{"compound": "CsKNb2O6", "space_group": "R3m, no. 160", "method": "DFT-PBEsol", "remark": "doubtful: the cell and its end members may not have kept one structure", "excess enthalpy over a mechanical mixture of R3m KNbO3 and R3m CsNbO3 [meV atom⁻¹]": 20.47}